Computed values

- Pd(111) on top of B(10$\bar{1}$1): r2SCAN+rVV10 shortest interatomic distance across the interface 2.00 Å
- LaGa$_{2}$(10$\bar{1}$1) on top of cubic SrZrO$_{3}$(110): r2SCAN+rVV10 shortest interatomic distance across the interface 2.31 Å, interface dipole barrier 0.689 eV
- PtCoO$_{2}$(0001) on top of NaInS$_{2}$(10$\bar{1}$4): r2SCAN+rVV10 shortest interatomic distance across the interface 2.28 Å, interface dipole barrier 1.71 eV
- Hf$_{3}$Si$_{2}$(110) on top of BaZnF$_{4}$(010): r2SCAN+rVV10 shortest interatomic distance across the interface 2.05 Å, interface dipole barrier 1.33 eV